compound	symmetry	case	method	result
Zr3Ti3Sn2P	#189	same cell size and shape as Zr3Ti3Ge2P	HSE06	calculated Eg 0.00 eV
ordered Hf0.5Ti0.5Te2	#10	-	HSE06+D3(BJ)	K0 40 GPa